Calculated properties

Crystal  Symmetry  Theory  Remark  Result
ZnInSb2Se4S2  P21/m  r2SCAN+rVV10  -  elastic shear modulus 11 GPa; modulus of elasticity 30 GPa
ScAl  Pm-3m  r²SCAN  the magnetic order is undecided  max. atomic moment 0.65 μB; spontaneous magnetization 0.03 T; modulus of the electron spin polarization P(EF) 2 %